Q: What does optB88-vdW//rev-vdW-DF2 give for ring-C6 adsorbed on Mo(110) (ring-C6: a ring of bare carbon atoms) (remark: the same calculation in rev-vdW-DF2 missed its lab check)?
A: The formation energy relative to CH₄(g) and H₂(g) is 8.06 eV.

Task: estimate the DD-PBE0 result for N occupying the oxygen site in a-InGaZnO₄ cooled from the melt at 3 K/ps (at an O site originally bonded to Zn at 1.99 Å, In at 2.03 Å, In at 2.05 Å, Fermi level at the conduction band minimum, against ½N2 and ½O2) (remark: a learned potential made the glass; not checked against measurements, and a related check on crystals missed; a single hole may be bound too weakly; one site in one model).
Answer: energy required to form the defect in charge state 0 4.64 eV

Task: estimate the rev-vdW-DF2 result for CCHCHCHCC adsorbed on Al/Sc-terminated Al3Sc(111) (remark: this method missed its lab check).
Answer: formation energy relative to CH₄(g) and H₂(g) 7.89 eV

Q: What does optB88-vdW//rev-vdW-DF2 give for Rh(CH₂CHCH₂)(CO)/Rh(111) (remark: the same calculation in rev-vdW-DF2 missed its lab check)?
A: The formation energy relative to Rh(s), CH₄(g), H₂O(g) and H₂(g) is 3.50 eV.

Task: estimate the DFT-r2SCAN result for interstitial fluorine in amorphous indium gallium oxide (In:Ga = 1:5) (at a site where it rests at charge -1 as a fluoride ion, with F bonded to Ga at 1.96 Å, In at 2.22 Å, Fermi level at the conduction band minimum, against ½F2) (remark: a learned potential made the glass; not checked against measurements; one site in one model).
Answer: energy required to form the defect in charge state -1 -3.08 eV

Task: estimate the r2SCAN+rVV10//rev-vdW-DF2 result for NH2 adsorbed on Ru(0001) precovered with 1.9 (Cp) per nm² (1.59 nm² cell) (remark: the same calculation in rev-vdW-DF2 missed its lab check on clean surfaces).
Answer: formation energy relative to NH₃(g) and H₂(g) -0.71 eV

Q: What does DFT-HSE06 give for N_O in amorphous In-Ga-Zn-O (In:Ga:Zn = 2:1:2) (at an O site originally bonded to Ga at 1.80 Å, Zn at 1.96 Å, In at 2.10 Å, Fermi level at the conduction band minimum, against ½N2 and ½O2) (remark: a learned potential made the glass; not checked against measurements, and a related check on crystals missed; one site in one model)?
A: The energy required to form the defect in charge state +1 is 5.91 eV and the energy required to form the defect in charge state -1 is 4.20 eV.

Task: estimate the DFT-r2SCAN result for near-interfacial V_O in an amorphous SiO₂/InGaZnO₄ bilayer, both layers amorphous (2.2 Å into the amorphous InGaZnO4 from interface 2, at a site bonded to 1 Ga + 2 Zn, Fermi level at the VBM of amorphous InGaZnO4, against O2 molecules) (remark: one site in one model; the defect moves or rebonds away from this site; not converged with the cell's size; an unsure charge correction; a lower structure may be missing; not checked against measurements).
Answer: formation energy of the +2 charge state 0.50 eV

Q: What does optB88-vdW//rev-vdW-DF2 give for C2 adsorbed on Si-terminated HfSi(210) (axes b < c < a) (remark: the same calculation in rev-vdW-DF2 missed its lab check)?
A: The formation energy relative to CH₄(g) and H₂(g) is 3.30 eV.

Q: What does HISS give for a Si vacancy near the interface of SiO2 on Si(001) under 1.5% biaxial tension (2.1 Å into the Si from interface 1, at a site bonded to 4 Si, Fermi level at the VBM of Si, against Si) (remark: one site in one model; the defect moves or rebonds away from this site; includes a wider rearrangement of the stack; not checked against measurements)?
A: The formation energy of the +2 charge state is 1.70 eV, the formation energy of the +1 charge state is 2.00 eV and the formation energy of the 0 charge state is 2.35 eV.

Task: estimate the DFT-r2SCAN result for a neutral Al vacancy (V_Al) in TiAl₃ in I4/mmm (rich limits set by the pure elements or spontaneous vacancies, ignoring other compounds) (remark: not checked against measurements).
Answer: E_f (Ti-rich) 1.97 eV and E_f (Al-rich) 2.54 eV

Task: estimate the optB88-vdW//rev-vdW-DF2 result for Ni(cyclo[C(CHCH3)CHCHCHCH]) adsorbed on Ni-terminated δ-Ni2Si(100) (axes b < a < c) (remark: the same calculation in rev-vdW-DF2 missed its lab check).
Answer: formation energy (reference species: Ni(s), CH₄(g), H₂(g)) 5.15 eV